With r²SCAN, we obtain for Ba$_{6}$RhPd (P$\bar{3}$1c) an electric field gradient V$_{zz}$ at Ba of -7.08 ×10²¹ V/m², a η$_{Q}$(Ba) of 0.33, a Ba quadrupolar coupling constant C$_{Q}$ (absolute value) of 40.4 MHz, a position of the highest-frequency peak in the barium NQR spectrum of 20.6 MHz, an electric field gradient V$_{zz}$ at Pd of -0.32 ×10²¹ V/m² and a η$_{Q}$(Pd) of 0.00.
Calculations on HgPbP$_{14}$ (Pnma) with r²SCAN yield an electric field gradient V$_{zz}$ at Hg of 22.1 ×10²¹ V/m², a η$_{Q}$(Hg) of 0.79, a Hg quadrupolar coupling constant C$_{Q}$ (absolute value) of 207 MHz, a position of the highest-frequency peak in the mercury NQR spectrum of 114 MHz and a η$_{Q}$(Pb) of 0.13.
With r²SCAN, we obtain for SrPdAu (Imma) an electric field gradient V$_{zz}$ at Au of -29.8 ×10²¹ V/m², a η$_{Q}$(Au) of 0.05, an Au quadrupolar coupling constant C$_{Q}$ (absolute value) of 394 MHz and a position of the highest-frequency peak in the gold NQR spectrum of 197 MHz.
Calculations on perovskite BaUS$_{3}$ with r2SCAN+rVV10 yield an electric field gradient V$_{zz}$ at Ba of -4.45 ×10²¹ V/m², a η$_{Q}$(Ba) of 0.24, a Ba quadrupolar coupling constant C$_{Q}$ (absolute value) of 25.4 MHz and a position of the highest-frequency peak in the barium NQR spectrum of 12.8 MHz.
Calculations on diantimony tritelluride (P$\bar{3}$m1) with r2SCAN+rVV10 yield an electric field gradient V$_{zz}$ at Sb of 0.45 ×10²¹ V/m², a η$_{Q}$(Sb) of 0.00, a Sb quadrupolar coupling constant C$_{Q}$ (absolute value) of 5.85 MHz and a position of the highest-frequency peak in the antimony NQR spectrum of 1.75 MHz.
Calculations on Ti$_{2}$TaPt$_{3}$ (Imma) with r²SCAN yield an electric field gradient V$_{zz}$ at Ta of -3.01 ×10²¹ V/m², a Ta quadrupolar coupling constant C$_{Q}$ (absolute value) of 231 MHz and a position of the highest-frequency peak in the tantalum NQR spectrum of 45.5 MHz.
Calculations on Y$_{4}$Ru$_{3}$Pt (P4/mmm) with r²SCAN yield an electric field gradient V$_{zz}$ at Pt of 2.24 ×10²¹ V/m² and a η$_{Q}$(Pt) of 0.00.
Calculations on YIr$_{2}$Al$_{9}$ (I4$_{1}$/amd) with r²SCAN yield an electric field gradient V$_{zz}$ at Ir of 15.4 ×10²¹ V/m², a η$_{Q}$(Ir) of 0.34, an Ir quadrupolar coupling constant C$_{Q}$ (absolute value) of 304 MHz and a position of the highest-frequency peak in the iridium NQR spectrum of 155 MHz.
With r²SCAN, we obtain for Pd$_{2}$AuAl$_{2}$ (P4/mbm) an electric field gradient V$_{zz}$ at Au of 9.81 ×10²¹ V/m² and a η$_{Q}$(Au) of 0.00.
With r²SCAN, we obtain for YPt$_{4}$Ge$_{12}$ (Im$\bar{3}$) an electric field gradient V$_{zz}$ at Pt of 9.40 ×10²¹ V/m² and a η$_{Q}$(Pt) of 0.00.
With r²SCAN, we obtain for HfIr$_{2}$ (C2/m) an electric field gradient V$_{zz}$ at Hf of 7.95 ×10²¹ V/m², a η$_{Q}$(Hf) of 0.47, a Hf quadrupolar coupling constant C$_{Q}$ (absolute value) of 648 MHz and a position of the highest-frequency peak in the hafnium NQR spectrum of 136 MHz.
Calculations on La$_{2}$IrAg (P2$_{1}$/m) with r²SCAN yield an electric field gradient V$_{zz}$ at Ir of -15.9 ×10²¹ V/m², a η$_{Q}$(Ir) of 0.75, an Ir quadrupolar coupling constant C$_{Q}$ (absolute value) of 313 MHz and a position of the highest-frequency peak in the iridium NQR spectrum of 171 MHz.
Calculations on ZnIr2B (Cmcm) with r²SCAN yield an electric field gradient V$_{zz}$ at B of -0.27 ×10²¹ V/m², a η$_{Q}$(B) of 0.31, a B quadrupolar coupling constant C$_{Q}$ (absolute value) of 0.268 MHz and a position of the highest-frequency peak in the boron NQR spectrum of 0.136 MHz.
With r²SCAN, we obtain for CuAuZn$_{2}$ (I4/mmm) an electric field gradient V$_{zz}$ at Au of 2.28 ×10²¹ V/m² and a η$_{Q}$(Au) of 0.00.
Calculations on Pd4Cu3Au2 (C2/m) with r²SCAN yield an electric field gradient V$_{zz}$ at Au of -5.44 ×10²¹ V/m², a η$_{Q}$(Au) of 0.91, an Au quadrupolar coupling constant C$_{Q}$ (absolute value) of 71.9 MHz and a position of the highest-frequency peak in the gold NQR spectrum of 40.6 MHz.
Calculations on Ta$_{4}$Nb$_{5}$Au (P4/mmm) with r²SCAN yield an electric field gradient V$_{zz}$ at Au of -14.9 ×10²¹ V/m², a η$_{Q}$(Au) of 0.00, an Au quadrupolar coupling constant C$_{Q}$ (absolute value) of 197 MHz and a position of the highest-frequency peak in the gold NQR spectrum of 98.6 MHz.